{"compound": "Hf4S5TeSe2", "space_group": "Cm", "method": "r2SCAN", "harmonic mean of the directional hole effective masses [m₀]": 0.420}
{"compound": "monoclinic Ga1 In1 N2", "space_group": "Cm, no. 8", "system": "+0.8% uniaxial strain along [100]", "method": "GLLB-SC", "harmonic mean of the directional hole effective masses [m₀]": 0.272}
{"compound": "orthorhombic Hf1 O8 Ti2 Zr1", "space_group": "Cmm2, no. 35", "system": "-1% uniaxial strain along [100]", "method": "r2SCAN", "harmonic mean of the directional hole effective masses [m₀]": 2.230, "energy difference ΔE with respect to the unstrained lattice [meV/atom]": 1.475, "uniaxial tensile stress (negative in compression) [GPa]": -4.133}
{"compound": "trigonal Au1 Cl3 In2", "space_group": "P-3m1, no. 164", "method": "LDA (VWN)", "harmonic mean of the directional hole effective masses [m₀]": 0.546}
{"compound": "monoclinic Ge4 S1 Se2 Te1", "space_group": "Pm, no. 6", "system": "+1.5% uniaxial strain along [001]", "method": "LDA", "remark": "doubtful", "harmonic mean of the directional hole effective masses [m₀]": 0.484}
{"compound": "hexagonal Ge3 N8 Si3", "space_group": "P-6, no. 174", "system": "+0.5% biaxial strain in the (0001) plane", "method": "PBE", "remark": "doubtful", "harmonic mean of the directional hole effective masses [m₀]": 3.545}
{"compound": "rhombohedral Cd1 Mg1 Te2", "space_group": "R3m, no. 160", "system": "-3% biaxial strain in the (0001) plane", "method": "PBEsol", "harmonic mean of the directional hole effective masses [m₀]": 0.253, "energy difference ΔE with respect to the unstrained lattice [meV/atom]": 13.52, "⟨σ_∥⟩ (tension positive) [GPa]": -2.117}
{"compound": "α-quartz SiO2", "space_group": "P3221", "system": "+1.5% biaxial strain in the (11-20) plane, other dimensions held", "method": "PBE+D3(BJ)", "remark": "doubtful", "harmonic mean of the directional hole effective masses [m₀]": 3.261}
{"compound": "trigonal O8 Pb1 Si1 Ti2", "space_group": "P3m1, no. 156", "system": "at 4 GPa", "method": "LDA", "remark": "doubtful", "harmonic mean of the directional hole effective masses [m₀]": 1.893}
{"compound": "rhombohedral Al2 Ga1 O6 Y1", "space_group": "R32, no. 155", "method": "PBE", "remark": "doubtful", "harmonic mean of the directional hole effective masses [m₀]": 0.813}
{"compound": "rhombohedral K2 Nb1 O6 Ta1", "space_group": "R3m, no. 160", "method": "r2SCAN", "remark": "doubtful", "harmonic mean of the directional hole effective masses [m₀]": 1.458}
{"compound": "trigonal Li1 Na3 S4", "space_group": "P-3m1, no. 164", "system": "+2.4% biaxial strain in the (0001) plane, other dimensions held", "method": "PBEsol", "remark": "doubtful", "harmonic mean of the directional hole effective masses [m₀]": 1.252}
{"compound": "rhombohedral Li1 Sb1 Te2", "space_group": "R-3m, no. 166", "method": "PBEsol", "harmonic mean of the directional hole effective masses [m₀]": 0.581, "G_VRH [GPa]": 23.59, "VRH Young's modulus [GPa]": 58.57, "C11 [GPa]": 72.83, "C12 [GPa]": 19.21}
{"compound": "monoclinic F3 Li2 Na1", "space_group": "P2/m, no. 10", "system": "-0.5% biaxial strain in the (010) plane", "method": "PBEsol", "remark": "doubtful", "harmonic mean of the directional hole effective masses [m₀]": 2.507}
{"compound": "monoclinic Mg2 O6 Si1 Sn1", "space_group": "Cm, no. 8", "system": "on the lattice of Mg2SiGeO6", "method": "PBE", "remark": "doubtful", "harmonic mean of the directional hole effective masses [m₀]": 4.029}
{"compound": "ScYAl2N4", "space_group": "P4/mmm", "method": "AM05", "harmonic mean of the directional hole effective masses [m₀]": 0.268}
{"compound": "WMoO6", "space_group": "P21/m", "system": "+2.25% biaxial strain in the (001) plane", "method": "rev-vdW-DF2", "harmonic mean of the directional hole effective masses [m₀]": 1.843, "energy difference ΔE with respect to the unstrained lattice [meV/atom]": 10.67, "⟨σ_∥⟩ (tension positive) [GPa]": 5.812}
{"compound": "Ga3AlP3As", "space_group": "Cm", "method": "PBEsol", "harmonic mean of the directional hole effective masses [m₀]": 0.199}
{"compound": "rhombohedral As1 Ga2 In2 P3", "space_group": "R3m, no. 160", "system": "-1.5% uniaxial strain along [0001]", "method": "PBEsol", "remark": "doubtful: the gap is so narrow that the bands may be inverted", "harmonic mean of the directional hole effective masses [m₀]": 0.118}
{"compound": "tetragonal Cl1 Cs1 I1 Rb1", "space_group": "P4mm, no. 99", "method": "optB88-vdW", "remark": "doubtful", "harmonic mean of the directional hole effective masses [m₀]": 1.381}
{"compound": "monoclinic Hf1 O8 Ti3", "space_group": "Cm, no. 8", "system": "at 5 GPa", "method": "GFN1-xTB (tight binding)", "remark": "doubtful", "harmonic mean of the directional hole effective masses [m₀]": 2.894}
{"compound": "rhombohedral F4 Pb1 Sr1", "space_group": "R-3m, no. 166", "system": "-2% biaxial strain in the (0001) plane", "method": "PBE", "harmonic mean of the directional hole effective masses [m₀]": 4.870, "energy difference ΔE with respect to the unstrained lattice [meV/atom]": 4.899, "⟨σ_∥⟩ (tension positive) [GPa]": -2.034}
{"compound": "orthorhombic Ba2 Cd1 Hg1 Te4", "space_group": "Pmn21, no. 31", "method": "PBEsol", "harmonic mean of the directional hole effective masses [m₀]": 0.298}
{"compound": "CaMnO3", "space_group": "I4/mcm", "method": "r2SCAN", "remark": "doubtful", "harmonic mean of the directional hole effective masses [m₀]": 1.471}
{"compound": "titanium dibromide", "system": "2D form, +2.4% uniaxial strain along a shortest lattice vector", "method": "r2SCAN", "remark": "doubtful: the gap is so narrow that the bands may be inverted", "harmonic mean of the directional hole effective masses [m₀]": 2.374}
{"compound": "trigonal Ba2 F1 N1", "space_group": "P-3m1, no. 164", "system": "+4.5% biaxial strain in the (0001) plane", "method": "GLLB-SC", "remark": "doubtful", "harmonic mean of the directional hole effective masses [m₀]": 4.519}
{"compound": "monoclinic Li4 O6 Ta1 Y1", "space_group": "C2, no. 5", "system": "+1.6% uniaxial strain along [100]", "method": "PBEsol", "harmonic mean of the directional hole effective masses [m₀]": 1.652, "energy difference ΔE with respect to the unstrained lattice [meV/atom]": 0.590, "uniaxial tensile stress (negative in compression) [GPa]": 1.412}
{"compound": "hexagonal Ga1 In1 S2", "space_group": "P-6m2, no. 187", "system": "on the lattice of InGaSe2", "method": "PBE+D3(BJ)", "harmonic mean of the directional hole effective masses [m₀]": 0.662}
{"compound": "tetragonal Cd1 O2 Sn1", "space_group": "P4mm, no. 99", "system": "at 3 GPa", "method": "PBE", "remark": "doubtful", "harmonic mean of the directional hole effective masses [m₀]": 0.514}
{"compound": "trigonal Ge2 Mg1 O5 Zr1", "space_group": "P3m1, no. 156", "method": "rVV10", "harmonic mean of the directional hole effective masses [m₀]": 4.601}
{"compound": "trigonal Al1 In1 N3 Y1", "space_group": "P3m1, no. 156", "system": "-1% biaxial strain in the (0001) plane", "method": "WC", "harmonic mean of the directional hole effective masses [m₀]": 0.712}
{"compound": "Ta3SbO10", "space_group": "Pmm2", "system": "+1.2% uniaxial strain along [001]", "method": "PBEsol", "harmonic mean of the directional hole effective masses [m₀]": 2.179, "energy difference ΔE with respect to the unstrained lattice [meV/atom]": 1.615, "uniaxial tensile stress (negative in compression) [GPa]": 3.285}